| formula | space group | case | method | mean isomer shift against α-iron [mm/s] |
|---|---|---|---|---|
| β-iron tetraphosphide | - | 57Fe Mössbauer spectrum | r²SCAN | 0.07 |
| RbCaFe2I8 | P1 | 57Fe Mössbauer spectrum | r²SCAN+rVV10 | 0.51 |
| Al3Fe2Si3 | P2_1/c, monoclinic | 57Fe Mössbauer spectrum | r²SCAN | 0.07 |
| Fe7Sc4Ge6 | Im-3m, cubic | 57Fe Mössbauer spectrum | r²SCAN | 0.18 |